Computed values

ordered Cs0.5Rb2.5AuBr2 (space group C2/m, no. 12)
functional: PBEsol
remark: doubtful
hole conductivity effective mass (directional harmonic mean): 1.360 m₀

CsRb2Br3 (space group P-3m1, no. 164)
functional: LDA
hole conductivity effective mass (directional harmonic mean): 1.129 m₀
polycrystalline shear modulus in the Voigt-Reuss-Hill approximation: 7.56 GPa
Young's modulus (Voigt–Reuss–Hill average): 19.97 GPa
elastic constant C11: 28.81 GPa
elastic constant C12: 10.54 GPa

Ca2AuO2I (space group R-3m)
functional: v2-sregTM
hole conductivity effective mass (directional harmonic mean): 0.606 m₀

NaLiSnO3 (space group C2, no. 5)
functional: MS0
remark: doubtful
hole conductivity effective mass (directional harmonic mean): 2.817 m₀

LaMnAsO6 (space group P312, no. 149)
functional: PBEsol
hole conductivity effective mass (directional harmonic mean): 3.138 m₀
polycrystalline shear modulus in the Voigt-Reuss-Hill approximation: 63.09 GPa
Young's modulus (Voigt–Reuss–Hill average): 167.5 GPa
elastic constant C11: 287.3 GPa
elastic constant C12: 135.5 GPa
elastic constant C13: 103.9 GPa

BaSnF4 (space group Amm2, no. 38)
functional: SG4
hole conductivity effective mass (directional harmonic mean): 2.137 m₀

ordered Mg0.5Cd0.5HOCl (space group P3m1, no. 156)
functional: PBEsol
hole conductivity effective mass (directional harmonic mean): 1.169 m₀
polycrystalline shear modulus in the Voigt-Reuss-Hill approximation: 14.85 GPa
Young's modulus (Voigt–Reuss–Hill average): 39.86 GPa
elastic constant C11: 96.93 GPa
elastic constant C12: 40.57 GPa

K3Ta2NbO9 (space group P-3m1, no. 164)
functional: MVS
remark: doubtful
hole conductivity effective mass (directional harmonic mean): 1.456 m₀